NbAsO4 in Pnna by r2SCAN shifted to the HSE06 gap => refractive index along the a axis at 589 nm 2.40, refractive index along the b axis at 589 nm 2.20, index of refraction for c-polarized light (589 nm) 2.29
HfIrCu in Cmcm by r²SCAN => per-atom electron population of the occupied Hf(5d) states 3.0, centre of gravity of the occupied Hf 5d states with respect to the Fermi energy -2.84 eV, per-atom electron population of the occupied Ir(5d) states 8.1, centre of gravity of the occupied Ir 5d states with respect to the Fermi energy -3.04 eV, per-atom electron population of the occupied Cu(3d) states 9.7, centre of gravity of the occupied Cu 3d states with respect to the Fermi energy -3.01 eV
C12H18ClIrO in P-1 by r2SCAN with spin–orbit coupling => r²SCAN bandgap including SOC 2.99 eV
Cs2TiGe3O9 in P63/m by r²SCAN => ab-plane effective electron mass 8.4 mₑ, effective mass of electrons along the crystallographic c axis 0.75 mₑ
RhIr2Sn4 in R-3m by r²SCAN => imaginary part of the dielectric constant due to interband transitions at 0.5 eV 34, imaginary part of the dielectric constant due to interband transitions at 0.75 eV 39, imaginary part of the dielectric constant due to interband transitions at 1 eV 31, imaginary part of the dielectric constant due to interband transitions at 1.25 eV 23, imaginary part of the dielectric constant due to interband transitions at 1.5 eV 18, imaginary part of the dielectric constant due to interband transitions at 2 eV 14
Fe4Ni15Ru in P4/mmm by r²SCAN => ⟨q_Bader⟩(Fe) 0.52 e, ⟨q_Bader⟩(Ni) -0.14 e, ⟨q_Bader⟩(Ru) -0.05 e
BaNi in P6_3/mmc by r2SCAN+rVV10 => average volume of barium atoms by Bader partitioning 42.6 Å³, average volume of nickel atoms by Bader partitioning 20.4 Å³
Na2PbCdTe4 in I-4 by r2SCAN+rVV10 => zz component of the Pb electric-field-gradient tensor in its principal axis system 8.44 ×10²¹ V/m², electric field gradient asymmetry η at the lead nucleus 0.00, zz component of the Cd electric-field-gradient tensor in its principal axis system 5.68 ×10²¹ V/m², electric field gradient asymmetry η at the cadmium nucleus 0.00, zz component of the Te electric-field-gradient tensor in its principal axis system 50.7 ×10²¹ V/m², electric field gradient asymmetry η at the tellurium nucleus 0.55
Ca4RhAu in C2/c by r²SCAN => Re(ε) at 633 nm -6.8, imaginary part of the dielectric constant at a wavelength of 633 nm 11
YCrTiO5 in Pbam by r2SCAN+U => enthalpy of formation -3.28 eV atom⁻¹
Sr6PS2Br3 in C2/m by r2SCAN+rVV10 => intensity reflection coefficient at 450 nm 11 %, intensity reflection coefficient at 550 nm 5 %, intensity reflection coefficient at 633 nm 1 %, intensity reflection coefficient at 650 nm 1 %
Li4Co5SnO12 in C2/m by r2SCAN+U shifted to the HSE06 gap => direct optical absorption onset E_onset at 1 μm⁻¹ 2.81 eV, calculated E_onset − Eg 0.00 eV, direct optical absorption onset E_onset at 10 μm⁻¹ 3.00 eV, 589 nm absorption coefficient due to k-conserving transitions 0.00 per μm, ideal solar conversion efficiency of a 0.5 micron thick PV cell without phonon-assisted absorption 7.0 %
Na4Ca2SiAs4 in Cc by r2SCAN+rVV10 => energy above the convex hull 0.0 meV per atom, E_coh per atom 3.21 eV atom⁻¹, volumetric mass density 3.11 g/cm³
MgPdRh2O6 in Cmmm by r²SCAN => ⟨q_Bader⟩(Mg) 1.77 e, ⟨q_Bader⟩(Pd) 1.05 e, ⟨q_Bader⟩(Rh) 1.61 e, ⟨q_Bader⟩(O) -1.01 e
BaScMg2 in P4/mmm by r²SCAN => average volume of barium atoms by Bader partitioning 34.2 Å³, average volume of scandium atoms by Bader partitioning 21.8 Å³, average volume of magnesium atoms by Bader partitioning 33.7 Å³
C14N4Cl4F6 in P-1 by r2SCAN+rVV10 => electron DOS effective mass 6.3 mₑ, conduction-band effective DOS at 300 K 3.9e+20 per cm³, CB1–CB2 separation 1.21 eV, effective hole mass 3.8 mₑ, hole density-of-states effective mass 4.9 mₑ, effective DOS Nv (T = 300 K) 2.7e+20 per cm³
SrCaZnSbAs in Cmc21 by r2SCAN+rVV10 => volume per atom 28.0 A^3/atom
Eu6OsO12 in R-3 by HSE => calculated minimum direct band gap 1.13 eV
Rh2RuIrSe8 in P2/m by r²SCAN => absorption cross section per unit volume of a small sphere in water from 400 to 700 nm 8.5 μm²/μm³, absorption cross section per unit volume of a small sphere in water from 700 to 1350 nm 6.7 μm²/μm³
HgC4N3H5Cl2 in P2_1/m by r2SCAN+rVV10 => calculated lowest direct energy gap with spin–orbit effects 2.83 eV
GdC6N9 in Cmcm by r²SCAN => average spin moment ms per Gd site including the moments it induces 7 μB
Sr2LaPd4Sn3 in P-4m2 by r²SCAN => C11 105 GPa, C12 55.7 GPa, C13 55.6 GPa, C33 97.9 GPa, C44 0.0 GPa, C66 29.5 GPa
Ti3CoNi2 in P-3m1 by r²SCAN => ⟨q_Bader⟩(Ti) 1.30 e, ⟨q_Bader⟩(Co) -1.28 e, ⟨q_Bader⟩(Ni) -1.31 e
Y3AuC in Pnma by r²SCAN => orbital-resolved DOS at EF for Y 4d (eV⁻¹ per Y atom) 0.98, orbital-resolved DOS at EF for Au 5d (eV⁻¹ per Au atom) 0.067, orbital-resolved DOS at EF for C 2p (eV⁻¹ per C atom) 0.15